First-principles data

1. non-crystalline InGaZnO4 formed by cooling at 3 kelvin per picosecond, Ga atom (with a share of the trapped electrons; neighbours O at 1.85, 1.93 and 2.03 Å; nearest metal Ga at 2.54 Å; 1.59 Å from the defect) at an O vacancy with one H 2.2 Å away (charge -1; as H on metal; the missing O was bonded to 2 Ga and 1 Zn; the metals nearest to the vacant site are Ga at 1.6 Å, Ga at 1.6 Å, Zn at 2.1 Å, Ga at 3.2 Å and Zn at 3.4 Å): HSE06 ΔSCF on r2SCAN geometries (remark: not checked against measurements; a learned potential made the glass; metals trap two of the electrons, and in HSE06 such forms are almost never as stable as charge +1; without the cell's charged background, about 0.2 eV higher per unit of positive charge) core-electron binding energy shift ΔCEBE of Ga 2p from the Ga mean in the defect-free film -0.20 eV